PBEsol on HSE06 geometries gives an Os dopant on an In site (OsIn) in cubic indium oxide (charge +1, spin 1, on the In site with 6 O at a mean 2.18 Å, about Ci symmetry, nucleus: Os with 6 O at 1.99 to 2.05 Å, part of the defect and with the most spin) (remark: transition-metal guests' couplings missed their lab check; much of the isotropic part may be the PAW potential's error; the PAW potential made test molecules' isotropic parts too large; the orbital term is left out, and may be large; the isotropic part lacks core polarization) an isotropic hyperfine interaction constant for the osmium-189 nucleus of -235 MHz.